Calculated properties

compound, symmetry, system, theory, remark, highest optical phonon frequency at Γ [cm⁻¹], experimental value
In2GaN2As, P3m1, -, PET-OMat-S (machine-learned potential), without LO-TO splitting, 558, -
tetragonal BNbO4, "I-4, no. 82", using the BVO4 cell parameters, HSEsol, without LO-TO splitting, 1095, -
rutile-type ruthenia, -, under biaxial strain of +1.5% in the (110) plane, SevenNet-l3i5 (machine-learned potential), without LO-TO splitting, 563, "unstrained RuO2 (rutile, P42/mnm): highest zone-centre phonon = 716 cm⁻¹ (single crystal, B2g, highest of Raman-active modes only, Raman scattering)"
monoclinic rubidium lithium thallium iodide (Rb2LiTlI4), "P2/m, no. 10", -, r²SCAN, without LO-TO splitting, 134, -